First-principles data

Q: What does PET-MAD-S 1.6 (machine-learned potential) give for Al2InGaNSb3 (Amm2)?
A: The lowest zone-center optical phonon frequency (negative if imaginary) is -216.8 cm-1.

Task: estimate the HSE06 result for Ta2Pb (I4/mmm) (-3.6% biaxial strain in the (110) plane, other dimensions held).
Answer: lowest zone-center optical phonon frequency (negative if imaginary) 131.4 cm-1